Bi2 O6 Zn1 in P42/mnm, #136 / r2SCAN / Bi 6s contribution to N(E_F) in states per eV per Bi atom 0.001 / Bi 6p contribution to N(E_F) in states per eV per Bi atom 0.001 / Zn 3d contribution to N(E_F) in states per eV per Zn atom 0.049 / O 2p contribution to N(E_F) in states per eV per O atom 0.045